DFT results

Q: What does DFT (PBE) give for La$_\text{Ca}$ (8-fold site) in Ca$_{2}$SrMgSi$_{2}$ in P2$_{1}$/c (substituted fraction x = 1/8) (remark: doubtful)?
A: The total magnetization of the cell is 0.340 μ_B and the largest on-site spin moment is 0.027 μ_B.

Task: estimate the DFT (PBEsol) result for Sb$_\text{Si}$ (next to 2 Ni, 4 Pt and 2 Si) in Pt$_{3}$NiSi$_{4}$ in Pm (6.25% Sb doping).
Answer: a 5.481 angstrom, unit cell dimension b 3.589 angstrom, c-axis lattice parameter 5.884 angstrom, mean dopant–neighbour distance over the 8 closest atoms 2.684 angstrom and relative change in volume per atom 2.255 %

Task: estimate the DFT (PBEsol) result for CuGaSSe in Cc.
Answer: shortest nearest-neighbor distance 2.252 angstrom

Task: estimate the rev-vdW-DF2 result for neutral V$_\text{Te}$ (next to 3 Ni) in PtNiTe$_{2}$ in R3m ((0001)-oriented, in-plane biaxial strain of +1.5%, supercell size 28 atoms).
Answer: DOS within ~0.4 eV of E$_{F}$ 0.544 states/eV per atom

Task: estimate the DFT (PBEsol) result for YSc2InN4 in I4/mmm (remark: without LO-TO splitting).
Answer: top zone-centre optical mode 538 cm-1

Q: What does PBE0@PBE give for antifluorite dirubidium selenide in Fm$\bar{3}$m?
A: The calculated minimum direct band gap is 3.690 eV.

Q: What does DFT-LDA give for Cd2ZnSTe2 in Imm2?
A: The a is 4.251 angstrom, the unit cell dimension b is 4.315 angstrom, the c-axis lattice parameter is 18.16 angstrom, the ρ is 5.758 g/cc, the mean distance to the closest neighbouring atom is 2.570 angstrom and the shortest nearest-neighbor distance is 2.399 angstrom.

Task: estimate the DFT (PBE) result for a (110) film of InP (about 8 Å thick, with Sb for the outermost P).
Answer: conduction band minimum below the vacuum level 3.63 eV

Task: estimate the DFT (PBEsol) result for neutral V$_\text{Nb}$ in niobium(IV) oxide (NbO$_{2}$) in I4$_{1}$/a (supercell of 24 atoms).
Answer: mean radial shift ⟨Δr⟩ of the defect's first neighbours (negative if inward) 0.155 angstrom and maximum host-atom displacement 0.454 angstrom

Q: What does r2SCAN meta-GGA give for In substituting for Cd in a sheet of CdCl2 (25% In) (remark: doubtful)?
A: The ionisation energy is 5.18 eV.

Task: estimate the PBE0 result for NaAgSe in P4/nmm.
Answer: calculated largest E$_{g}$ near the Fermi energy 1.946 eV and calculated energy gap between occupied and unoccupied states 1.946 eV

Task: estimate the revPBE result for the (010) surface of WP2 in Cmc21 (22.3 Å film).
Answer: DOS within ~0.2 eV of E$_{F}$ 0.270 states/eV per atom

Q: What does PET-MAD-S 1.6 (machine-learned potential) give for Al4AsP3 in P-43m?
A: The Hill shear modulus is 45.08 GPa, the E$_{VRH}$ is 113.0 GPa, the Γ-point frequency of the computational cell's topmost phonon branch is 421.3 cm-1, the AlP–AlAs mixing energy (F$\bar{4}$3m endmembers as reference) is 5.625 meV per atom, the Hill-averaged Poisson ratio is 0.253 and the H$_{V}$ (empirical estimate) is 6.808 GPa.

Task: estimate the HSE06 hybrid DFT result for a (11$\bar{2}$0) slab of CdZnO$_{2}$ in R3m (6.9 Å slab).
Answer: calculated band gap 2.20 eV

Task: estimate the DFT (PBE) result for neutral V$_\text{Hg}$ in HgSiN$_{2}$ in R3m (supercell of 28 atoms) (remark: doubtful).
Answer: DOS within ~0.4 eV of E$_{F}$ 0.266 states/eV per atom

Q: What does r2SCAN meta-GGA give for neutral V$_\text{Al}$ (next to 6 Al, 2 Cu, 3 Mo and 1 Ta) in TaMo$_{2}$Cu$_{2}$Al$_{6}$ in Cm (33-atom supercell, referenced to the pure elements) (remark: doubtful: it includes the strain energy of another functional's geometry)?
A: The E$_{form}$ is 2.46 eV.